First-principles data

formula; space group; case; method; calculated widest gap near the Fermi level [eV]; calculated gap between filled and empty levels [eV]
triclinic SnGe₅SeTe₅; #1; Bi replacing Ge (site 4 of 5), 1 in 10; DFT (LDA); 0.297; 0.000
In8MgSe7; P3m1; far pair; DFT-HSE06; 0.313; 0.000
cubic PdTl₂F₆; #225; -; DFT-PBEsol; 1.616; 1.616
ScInGaN3; C2/m; neutral N vacancy (next to 3 Ga, 1 In and 2 Sc), 24-atom cell; DFT-PBEsol; 0.357; 0.000